Simulation summary

Crystal  Symmetry  Theory  Result
C$_{4}$Hf$_{6}$In$_{3}$  #187  DFT (r2SCAN)  calculated band gap 0.00 eV
Br$_{6}$GdK$_{3}$  #14  hybrid DFT (HSE06)  calculated smallest valence-to-conduction band separation at the same k-point 5.57 eV